1. AlTaZrC [P-6m2], Hf dopant on a Zr site, 12.5% Hf-doped: PBEsol N(E) within ~0.4 eV of EF 0.354 states/eV per atom
2. Al5Mg [C2/m], (010) face, film thickness 7.3 Å: PBEsol work function φ 3.93 eV
3. rutile-type ZrO2, (001) face, film thickness 4.9 Å: HSE06@PBE electron affinity χ 1.54 eV [observed: ZrO2 (phase not stated): electron affinity 2.5 eV]
4. ordered Sn0.25Ge0.125Si0.625 [Pmm2], neutral H interstitial, 32-atom simulation cell, with respect to the elemental phases: PBE (remark: doubtful: it includes the strain energy of another functional's geometry) defect formation enthalpy ΔHf 1.46 eV
5. InLi3 [Fm-3m]: PBE N(E) within ~0.2 eV of EF 0.400 states/eV per atom, Fermi velocity averaged over the Fermi surface 8.468 10⁵ m/s
6. 4H-SiC [P63mc], B substituting for Si (site 2 of 2), 1 in 16: r2SCAN substitutional energy 2.65 eV
7. ordered W0.5Mo0.5S2 [Pm]: optB88-vdW formation energy -1.06 eV/atom
8. ordered Hf0.25Zr0.75 [P-6m2], (11-20) face, film thickness 9.5 Å: r2SCAN (remark: doubtful: it includes the strain energy of another functional's geometry) surface energy 1.79 J/m2
9. NbTiO4 [Cmmm], (100) face, film thickness 13.2 Å: PBE (remark: doubtful: it includes the strain energy of another functional's geometry) surface energy 0.44 J/m2
10. LiOH, neutral O vacancy in a sheet, 24-atom cell, from the pure elements: PBE+D3(BJ) defect formation enthalpy ΔHf 4.13 eV
11. ordered Hf0.5Zr0.5N [Pmmn], (001) face, film thickness 16.5 Å: rev-vdW-DF2 work function φ 3.53 eV
12. NaHS [P21/m]: r2SCAN+D4 calculated smallest valence-to-conduction band gap at the same k-point 4.021 eV